Simulation summary

crystal	symmetry	case	theory	remark	result
gas-phase protolysis MoH2Cp2 + HCl → MoH2CpCl + CpH	-	-	ωB97X-D3(BJ)	-	Mo-Cl bond length in the first product (bond formed by the reaction) 2.25 Å; Mo-Cl Mayer BO (bond formed, product 1) 0.99; q_Hirshfeld(Mo) in product 1 0.41 e; H-C bond length in the second product (bond formed by the reaction) 1.11 Å; Mayer's bond order for the new hydrogen-carbon bond in the second-listed product 0.92
HfBr₄ adsorbate on a bare α-MoO₃(010) slab	-	adsorbed as the whole molecule, 0.77 per square nanometre	r2SCAN+rVV10	-	surface preparation energy (distortion to the adsorption geometry) 0.12 eV; E_def(adsorbate) 0.26 eV; ΔE_int of the deformed adsorbate and slab -0.99 eV; nonlocal correlation contribution to the adsorption energy (dispersion) -0.46 eV; adsorption ΔZPE 0.01 eV; maximum adsorbate vibrational wavenumber (harmonic approximation) 262 1/cm
reaction MoO2(acac)2(g) + 15/16 (CH3)3CNH2(g) → Mo(s) + 19/8 CH3CCC(CH3)O(g) + 15/16 CH3CN(g) + 29/8 H2O(g)	-	acac: acetylacetonate	CCSD(T) with measured sublimation enthalpies	-	ΔH(298 K) of reaction 6.19 eV
a free-standing (101) film of 6 cation layers cut from tetragonal (P42/nmc) ZrO2	-	indexed on a 3.6 × 3.6 × 5.2 Å cell, bare, doped with 2 Al for Zr and 1 O vacancy per 45 Å² cell, dopants in the outermost cation layer	PBEsol on r2SCAN+rVV10 geometries	the same calculation in r2SCAN+rVV10 missed its lab check; the doped film is only metastable with the dopants in the middle	segregation energy E_seg relative to the slab centre (negative = favourable) -0.548 eV per Al
a-InGaZnO₄ (low density, 5.53 g/cc)	-	O atom (bonded to 1 In and 2 Ga; 3.68 Å from the defect) at interstitial H (charge -1; as a hydroxyl; nearest metals Zn at 2.5 Å, Ga at 2.6 Å, In at 2.7 Å, Zn at 2.8 Å and Ga at 3.0 Å)	HSE06 on r2SCAN geometries	such values missed their lab check; a learned potential made the glass; the structure isn't a minimum in HSE06; metals trap two of the electrons, and in HSE06 such forms are almost never as stable as charge +1; includes a lasting rearrangement of the glass	nuclear quadrupole coupling constant C_Q of ¹⁷O 5.29 MHz
orthorhombic Sb2Se3	Pnma	Ga on Sb's site, on the 4c site with 5 Se neighbours at a mean 2.84 Å, with the pure elements as reservoirs	HSE06	a lower state may be missing; not checked against measurements	ΔEf(q = -2) with the Fermi energy at the VBM 2.08 eV
bare (100) face of TiN	-	reaction Ru(dmbd)(CO)3 → Ru(dmbd)(CO)2* + CO* (Ru(dmbd)(CO)3 = tricarbonyl(2,3-dimethylbutadiene)ruthenium) at a full inhibitor layer of butylphosphonic acid (bound by BuPO3H2 → PC4H10O3* + ½ H2; 5.6 per nm²), 1.78 nm² periodic slab, gas held at 10 Pa	transition-state theory on rev-vdW-DF2//r2SCAN+rVV10	not checked against measurements; a surface atom is drawn up, over an unknown barrier; from a constrained structure, not a true saddle; its electronic state is in doubt; with estimated vibrations	base-10 logarithm of the unimolecular rate constant from the adsorbed state in s⁻¹ at 250 °C -95.8
the aqueous cleavage of the Si-O bond of Si(OH)2F-OSi(OH)3 (a cluster model of SiO2) by H2SO4	-	3 further explicit waters, etchant at 1 mol/L, its parts already together, associative path	ωB97M-V/C-PCM//B3LYP-D4	this method missed its lab check; in ωB97M-V/SMD it lies below a neighboring minimum, so is no barrier from that side	ΔG‡(TS1) vs. separated reactants (Si–O formation + H transfer, 25 °C) 37.7 kJ mol⁻¹